formula & symmetry & system & method & remark & result \\
\hline
Ir$_3$Se$_8$ & #148 & - & MACE-MPA-0 (machine-learned potential) & - & ΔE$_f$ -0.3 eV per atom \\
Sc$_7$V & #187 & - & BLYP & - & N(E) within ~0.2 eV of E$_F$ 1.929 states/eV per atom; spin polarization P close to the Fermi level 8.53 %; maximum local spin moment 1.422 μ_B \\
SrPbZr$_2$O$_6$ & #121 & - & GGA-PBEsol & - & mean atomic volume 14 Å³ per atom \\
Cs$_2$YAgF$_6$ & #225 & +1.5% biaxial strain parallel to (110) & HSE06@PBE & - & calculated minimum vertical band gap 5.561 eV \\
H$_2$CdGeO$_4$ & #6 & -1% biaxial strain parallel to (001) & SevenNet-l3i5 (machine-learned potential) & - & mean atomic volume 9 Å³ per atom \\
Li3SbO4 & I4/mmm & +1.6% biaxial strain in the (001) plane & GGA-PBEsol & - & frequency of the lowest Γ-point optical mode (negative values denote imaginary frequencies) -79.25 cm^-1; mean electronic dielectric constant ε$_∞$ 4.223; orientationally averaged refractive index in the long-wavelength limit 2.055 \\
ZnO & P63mc & - & GGA-PBE & - & mean atomic volume 12 Å³ per atom \\
barium aluminum niobate & #123 & - & GGA-PBE & without LO-TO splitting & highest phonon wavenumber at q = 0 (without LO–TO splitting) 644 cm^-1 \\
rutile zinc difluoride & #136 & +3% uniaxial strain parallel to [001] & PBE+D3 & - & CBM effective mass 0.42 mₑ \\
VTaCSi & #160 & - & LDA & doubtful: it includes the strain energy of another functional's geometry & ΔE$_f$ -0.4 eV per atom \\
In$_4$Ga$_4$SSe$_7$ & #6 & +2.4% uniaxial strain parallel to [010] & r2SCAN+D3(BJ) & - & CBM effective mass 0.14 mₑ \\
TiWN$_2$ & #187 & - & r²SCAN & doubtful: the average over energy may be far from the value at the Fermi level itself, and can even change the other way & N(E) within ~0.2 eV of E$_F$ 0.417 states/eV per atom \\
NiSb2O6 & P-31m & on the lattice of NiAs2O6 & GGA-PBEsol & - & total magnetic moment per atom 0.2 Bohr magnetons per atom \\
KBiTi$_2$O$_6$ & #38 & - & LAK & doubtful: it includes the strain energy of another functional's geometry & ΔE$_f$ -2.7 eV per atom \\
CoPt$_2$Ni & #8 & - & PET-OMat-S (machine-learned potential) & without LO-TO splitting & highest phonon wavenumber at q = 0 (without LO–TO splitting) 228 cm^-1 \\
MnFeBr$_4$ & - & nanosheet, uniaxial strain of +4% in the sheet plane, transverse to the shortest primitive vector & GGA-PBE & - & density of states at the Fermi energy 0.778 states/eV per atom; spin polarization P close to the Fermi level -100 %; maximum local spin moment 4.435 μ_B \\
PbSnSSe & Amm2 & +1.6% uniaxial strain along [100], other dimensions held & r2SCAN+rVV10 & - & calculated minimum vertical band gap 1.002 eV \\
Zr$_2$Ir$_3$Pt$_3$B$_2$ & #99 & - & GGA-PBE & - & N(E) within ~0.2 eV of E$_F$ 0.407 states/eV per atom \\
BaNi$_2$GePb & #107 & - & GGA-PBE & - & N(E) within ~0.2 eV of E$_F$ 0.683 states/eV per atom \\
CsLaS$_2$ & #166 & sheared by +1.5% between the [0001] and [1$\bar{1}$00] axes & GGA-PBE & - & E(ε) − E(0) 0.430 meV per atom; shearing stress (τ) 0.282 GPa \\
Ti$_2$Fe$_4$SnC & #123 & at a pressure of 5 GPa & LDA & - & lattice parameter a 3.912 Å; lattice parameter c 5.698 Å; ρ 8.568 g/cm^3; average nearest-neighbor distance ⟨d$_{NN}$⟩ 2.379 Å; minimum first-shell coordination distance d$_{min}$ of Ti 2.336 Å; d$_{max}$ from Ti to its first coordination shell 2.849 Å \\
In3AlN4 & C2/m & -1% uniaxial strain along [001] & GFN1-xTB (tight binding) & - & mean atomic volume 13 Å³ per atom \\
germanium(IV) iodide & #215 & at the lattice parameters of SnI$_4$ & LDA & - & frequency of the lowest Γ-point optical mode (negative values denote imaginary frequencies) 36.36 cm^-1 \\
BaSr$_2$Cl$_6$ & #174 & -4.5% biaxial strain parallel to (0001) & GGA-PBEsol & - & CBM effective mass 0.55 mₑ \\
Bi$_6$Te$_5$Se & #156 & - & LDA & - & ΔE$_f$ -0.2 eV per atom \\
Cd2SnSiN4 & Pc & +1.5% shear strain between [010] and [001] & WC & - & CBM effective mass 0.13 mₑ \\
GaAl$_4$As$_5$ & #8 & -2% uniaxial strain parallel to [001] & GFN1-xTB (tight binding) & - & mean atomic volume 22 Å³ per atom \\
Fe2Mn2Ni & I4mm & - & PET-OMat-S (machine-learned potential) & not the ground state & single-crystal elastic constant C44 101.8 GPa \\
Sn$_2$Si$_3$C$_4$Ge & #8 & +1% biaxial strain parallel to (001) & r²SCAN & - & mean atomic volume 15 Å³ per atom \\
ScInGaN$_3$ & #156 & - & GGA-PBEsol & doubtful & harmonic average of the effective mass of holes over crystal directions 0.681 mₑ \\
CdHgTe2 & P3m1 & - & r²SCAN & - & frequency of the lowest Γ-point optical mode (negative values denote imaginary frequencies) 22.16 cm^-1 \\
SrMgSe$_2$ & #166 & +1.5% (0001) biaxial strain, out-of-plane dimension fixed & GGA-PBEsol & - & average nearest-neighbor distance ⟨d$_{NN}$⟩ 2.887 Å; minimum first-shell coordination distance d$_{min}$ of Sr 3.074 Å; d$_{max}$ from Sr to its first coordination shell 3.074 Å \\